DFT results

[TPSS] Ga2CuIn (P4/mmm, no. 123): electronic DOS in a window of about ±0.2 eV centered on the Fermi energy = 0.413 states/eV per atom, average Fermi velocity = 12.10 10⁵ m/s
[WC] PtCu5 (C2/m), +0.5% uniaxial strain along [001]: electronic DOS in a window of about ±0.2 eV centered on the Fermi energy = 0.310 states/eV per atom, strain energy per atom = 0.161 meV atom⁻¹, uniaxial stress (tension positive) = 0.868 GPa
[DFT-PBE] VMoC2 (P4/mmm, no. 123): electronic DOS in a window of about ±0.2 eV centered on the Fermi energy = 0.576 states/eV per atom, average Fermi velocity = 5.268 10⁵ m/s
[DFT-PBEsol] Ba2TiVO6 (P4/mmm, no. 123): electronic DOS in a window of about ±0.2 eV centered on the Fermi energy = 0.260 states/eV per atom, spin polarization around the Fermi energy = 37.80 %, largest local magnetic moment (spin contribution) = 0.518 μB
[DFT (r2SCAN)] SrRuN2 (P4/nmm, no. 129): electronic DOS in a window of about ±0.2 eV centered on the Fermi energy = 0.512 states/eV per atom
[DFT (r2SCAN)] Ru3Co2Ga5 (R-3m), -1.5% biaxial strain in the (0001) plane (remark: doubtful): electronic DOS in a window of about ±0.2 eV centered on the Fermi energy = 0.472 states/eV per atom
[DFT-PBEsol] AuGaAl (F-43m, no. 216), +4.5% equibiaxial strain in (001), other strain components zero: electronic DOS in a window of about ±0.2 eV centered on the Fermi energy = 0.329 states/eV per atom, average Fermi velocity = 10.14 10⁵ m/s, strain energy per atom = 44.70 meV atom⁻¹, ⟨σ_∥⟩ (tension positive) = 7.801 GPa
[revTPSS] LiTiTe2 (P-3m1, no. 164): electronic DOS in a window of about ±0.2 eV centered on the Fermi energy = 0.425 states/eV per atom, average Fermi velocity = 2.581 10⁵ m/s, spin polarization around the Fermi energy = 39.11 %, largest local magnetic moment (spin contribution) = 0.747 μB
[DFT (r2SCAN)] LaPd2Sb2 (P4/nmm, no. 129), +1% equibiaxial strain in (100), other strain components zero: electronic DOS in a window of about ±0.2 eV centered on the Fermi energy = 0.363 states/eV per atom, strain energy per atom = 3.092 meV atom⁻¹, ⟨σ_∥⟩ (tension positive) = 2.096 GPa
[DFT (r2SCAN)] SrPbCuO3 (Imm2): electronic DOS in a window of about ±0.2 eV centered on the Fermi energy = 0.121 states/eV per atom
[DFT-PBE] ordered Sn0.5Ge0.5 (Pmma, no. 51), uniaxial strain ∥ [100]: +1.6%: electronic DOS in a window of about ±0.2 eV centered on the Fermi energy = 0.099 states/eV per atom
[DFT-PBE] Hf2ZrTiN4 (Pmm2, no. 25), +2% equibiaxial strain in (001), other strain components zero: electronic DOS in a window of about ±0.2 eV centered on the Fermi energy = 0.379 states/eV per atom, strain energy per atom = 16.39 meV atom⁻¹, ⟨σ_∥⟩ (tension positive) = 11.24 GPa
[DFT (r2SCAN)] Ti4TeS3 (P-6m2), +3% shear strain between [1-100] and [11-20]: electronic DOS in a window of about ±0.2 eV centered on the Fermi energy = 0.609 states/eV per atom, strain energy per atom = 2.719 meV atom⁻¹, shearing stress = 1.765 GPa
[PW91] TiMo3 (Cmmm, no. 65): electronic DOS in a window of about ±0.2 eV centered on the Fermi energy = 0.906 states/eV per atom, average Fermi velocity = 4.283 10⁵ m/s
[DFT-PBEsol] TaMoCSn (Pmm2, no. 25), at the lattice parameters of GeMoCSn: electronic DOS in a window of about ±0.2 eV centered on the Fermi energy = 0.890 states/eV per atom, average Fermi velocity = 2.935 10⁵ m/s
[PBE+U] CuGaSn2O6 (R3, no. 146) (remark: doubtful): electronic DOS in a window of about ±0.2 eV centered on the Fermi energy = 0.068 states/eV per atom